Simulation summary

formula & space group & system & method & trap level Et − Ev (-/+) [eV] & trap depth Ec − Et (-/+) [eV] \\
\hline
rutile TiO2 & P42/mnm & As on O's site & hybrid DFT (HSE06) & 2.94 & 0.47 \\